| Compound | Space group | Functional | Remark | Result | observed |
|---|---|---|---|---|---|
| Ge5C2F2 | P-3m1 | r²SCAN+rVV10 | - | cell volume per atom 15 Å³/atom | - |
| WFeSi | F-43m | r2SCAN | - | E_form -0.2 eV/atom | - |
| Li2AlMoO4 | R-3m | r²SCAN+U | the magnetic order is undecided | magnetization M 0.0 μ_B/atom | - |
| BaZr4Si2 | Cmcm | r2SCAN | the magnetic order is undecided | magnetization M 0.1 μ_B/atom | - |
| titanite-type MnSi2O5 | - | PBEsol+DMFT at 600 K, paramagnetic | - | maximum instantaneous local moment along a single axis (DMFT) 4.89 μ_B; maximum persistent local magnetic moment along one axis in the paramagnetic state (DMFT) 4.88 μ_B; calculated energy gap of the paramagnetic state from dynamical mean-field theory 5.6 eV | - |
| Nb8Tc2O25 | I-4 | r2SCAN | - | cell volume per atom 14 Å³/atom | - |
| Ca2SnS4 (0 0 1) surface | I-42m | r²SCAN+rVV10 | - | ionization potential (IP) 6.5 eV | - |
| Hf2GeN4 | Fddd | r2SCAN | - | cell volume per atom 12 Å³/atom | - |
| Sr2Mo2O5 | Cmcm | r2SCAN | - | largest atom-resolved magnetic moment 0.88 μ_B | - |
| ordered Hg0.4Zn0.6O | C2 | r²SCAN+rVV10 | - | cell volume per atom 14 Å³/atom | - |
| RaSnWO6 | P-1 | r2SCAN | - | cell volume per atom 16 Å³/atom | - |
| Mg2TiO4 | P1 | r2SCAN | - | E_form -3.1 eV/atom | Mg2TiO4 (Fd-3m): formation enthalpy -2164 kJ/mol (298 K) |
| C2SO4F4 (1 0 -2) surface | P21/c | r²SCAN+rVV10 | - | surface energy per unit area 0.1 J/m² | - |
| MnIr4Ge | P-3m1 | r2SCAN | - | bulk modulus B 272 GPa | - |
| Mn2CoGe (0 0 1) surface | I-4m2 | r2SCAN | - | surface energy per unit area 1.6 J/m² | - |
| WO2 | Pmna | r²SCAN+U | - | modulus of elasticity in shear 76 GPa; modulus of elasticity 196 GPa | - |
| NaSrRuTcO6 | R3 | r2SCAN | - | cell volume per atom 12 Å³/atom | - |
| ZnIn2GeN4 | Pc | r2SCAN | - | density ρ 6.57 g cm⁻³; energy relative to competing phases 53 meV per atom; E_coh 3.83 eV/atom | - |
| LiMgZnCoMn2O8 | P212121 | r²SCAN+U | - | calculated direct gap Eg^dir 2.48 eV | - |
| LiAg6Ni4O12 | P2/m | r2SCAN | - | cell volume per atom 11 Å³/atom | - |
| Ru2VO7 | P2/c | r²SCAN+rVV10 | - | density ρ 5.89 g cm⁻³; energy relative to competing phases 11 meV per atom | - |
| Cr2TcO6 | P42/mnm | r²SCAN+U | - | bulk modulus B 233 GPa | - |
| InHf3N5 | Cmcm | r2SCAN | - | E_form -1.4 eV/atom | - |
| Sc2Nb3Mn9Al | Imma | PBEsol | the magnetic order is undecided | largest atom-resolved magnetic moment 0.53 μ_B; saturation magnetisation μ_0M_s 0.15 T; spin polarization ratio at the Fermi energy (absolute value) 10 %; energetic preference for ferromagnetism over the lowest-lying alternative ordering 1 meV per magnetic atom | - |